According to r2SCAN, an additional O atom in a-W39Si23N38 (in one cell, at the most stable site, with nearby atoms Si 1.69, Si 1.70, W 2.31 Å away) (remark: a most stable site has a host atom moved to another place, and a lower one may have been missed; a learned potential made the glass) has an oxygen vibrational wavenumber in the fixed host (lowest of three modes) of 379 1/cm, a partial-Hessian vibrational frequency (only the O atom displaced, middle of three modes) of 469 1/cm and an oxygen vibrational wavenumber in the fixed host (highest of three modes) of 739 1/cm.

According to PBEsol, the band of the rock of CH3 bonded to N (the highest in wavenumber of 3 such; 3 modes per cell) at the reacting site before the step O-Mo(NMe2)3* → O-MoH(NMe2)2* + MeN=CH2 (earlier: Mo(NMe2)4 binds at O-H and loses NMe2 as HNMe2) on OH-terminated α-cristobalite SiO2(101) with 4.9 single Si-OH groups per nm² (1.6 nm² supercell) (remark: not checked against measurements) has an infrared intensity per cell for polarization perpendicular to the surface of 5.1 km/mol.

At the B3LYP-D4/C-PCM level, the third transition state in the aqueous cleavage of the Zr-O bond of ZrF3-OSi(OH)3 (a cluster model of a silicate of Zr) by HF (3 further explicit waters, etchant at 1 mol/L, a path on which the metal first binds the new group; at this point: Zr-O breaks) shows a r(Zr–O_leaving) of 2.944 Å and a modulus of the imaginary frequency ω_i of 85 1/cm.

According to r2SCAN, interstitial H in a-InGaZnO4 cooled at a rate of 3 K ps⁻¹ (E_F at the CBM, referenced to ½H2) (remark: a learned potential made the glass; not checked against measurements) has a σ(E_f) over sites, q = +1 of 0.18 eV.

According to rev-vdW-DF2, the formation of SiH2Cl* and H* from SiH3Cl* on the Co/Si-terminated CoSi(100) slab with PF3 preadsorbed at a surface density of 4.3 nm⁻² (1.17 nm² surface supercell) has a stretched Si-H bond length in the TS geometry (bond breaking) of 2.18 Å, an imaginary frequency of the transition state (magnitude, rigid slab) of 356 1/cm, a Bader charge on the adsorbate in the transition state (net) of 0.00 e and a ZPVE correction to the forward barrier height of -0.05 eV.

According to r2SCAN+rVV10, a shorted metal-ferroelectric-metal structure of Pca2_1 ZrO2(111) with Ru(0001) as top and bottom electrodes (6 cation planes thick, hcp Ru strained to fit the film, abrupt single-domain model, polarization counted from cubic fluorite, polarized from bottom to top, with one O vacancy just under cation plane 6 from the bottom (by its place in the cubic fluorite), on a site that is fourfold in the bulk, one per 46 Å², neutral cell) (remark: not checked against measurements) has a relaxed vacancy–Zr nearest-neighbor distance of 2.29 Å and a relaxed vacancy–O nearest-neighbor distance of 1.91 Å.

At the PBEsol on HSE06 geometries level, the (N_O + Hf_Al) complex in θ-aluminum oxide [C2/m, #12] (charge -1, spin 1/2, on the Al site with 6 O at a mean 1.93 Å and the O site with 4 Al at a mean 1.93 Å, about Cs symmetry, nucleus: Al with 4 O at 1.75 to 1.80 Å, 2.98 Å from the atom with the most spin, mean of 2 alike) (remark: the isotropic part lacks core polarization) shows an isotropic component of the aluminum-27 hyperfine interaction of 50.6 MHz and an axial part b of the aluminum-27 hyperfine interaction (A∥ = A_iso + 2b) of 7.35 MHz.

According to rev-vdW-DF2 with HSE06 band edges, Si_i in normal spinel magnesium aluminum oxide (using elemental reference phases for the atomic chemical potentials) (remark: a lower state may be missing; the guest may have taken a host atom's site; an unsure finite-size correction; not checked against measurements) has an energy of defect formation with the Fermi level at the gap centre of 4.28 eV and a lowest-formation-energy charge state at midgap of 4 e.